DFT results

formula	space group	functional	elastic constant C13 [GPa]	elastic constant C33 [GPa]	elastic constant C44 [GPa]	Drude plasma energy (mean over directions) [eV]	Drude plasma energy (in the basal plane) [eV]	resistivity times mean free path, ρλ (mean over directions) [10⁻¹⁶ Ω m²]
BaRh2Ga	R-3m	DFT-PBEsol	21.54	106.7	10.98	3.760	4.424	16.04